DFT results

CoNi3Si2 (P-3m1, No. 164) by PET-OMat-S (machine-learned potential) → Voigt–Reuss–Hill shear modulus 63.50 GPa, Hill Young's modulus EH 173.2 GPa, C11 344.4 GPa, C12 223.3 GPa, C13 111.1 GPa, C33 340.8 GPa
SnGe2S3 (Cm, No. 8) by LDA → Voigt–Reuss–Hill shear modulus 26.95 GPa, Hill Young's modulus EH 68.37 GPa, Poisson's ratio νH in the Hill approximation 0.269, longitudinal wave velocity of the polycrystalline aggregate 4.191 km s⁻¹, polycrystalline transverse sound velocity 2.358 km s⁻¹, elastic Debye temperature θD 285.1 K
ZnSnCSe (I212121, No. 24) by PET-OMAD-S (machine-learned potential) → Voigt–Reuss–Hill shear modulus 37.62 GPa, Hill Young's modulus EH 98.01 GPa
Zn2InAl3O8 (Cm, No. 8) by MACE-MPA-0 (machine-learned potential) → Voigt–Reuss–Hill shear modulus 46.40 GPa, Hill Young's modulus EH 122.6 GPa
MgCdZnO3 (P3m1) by PBEsol → Voigt–Reuss–Hill shear modulus 67.02 GPa, Hill Young's modulus EH 176.6 GPa, C11 251.6 GPa, C12 116.1 GPa, C13 108.3 GPa
LaRuFe2O6 (R3, No. 146) by PET-OMat-S (machine-learned potential) → Voigt–Reuss–Hill shear modulus 49.43 GPa, Hill Young's modulus EH 132.9 GPa, C11 243.8 GPa, C12 128.4 GPa, C13 102.5 GPa, C33 165.4 GPa
GeSi2C3 (P3m1, No. 156), using the PbSi2C3 cell parameters by MACE-MPA-0 (machine-learned potential) → Voigt–Reuss–Hill shear modulus 108.5 GPa, Hill Young's modulus EH 225.6 GPa, C11 305.5 GPa, C12 41.43 GPa, C13 -13.13 GPa, C33 153.6 GPa
CaHfCd2Sn4 (P4/mmm, No. 123) by PET-OMAD-S (machine-learned potential) → Voigt–Reuss–Hill shear modulus 23.10 GPa, Hill Young's modulus EH 61.58 GPa, C11 77.95 GPa, C12 56.94 GPa, C13 45.15 GPa, C33 102.6 GPa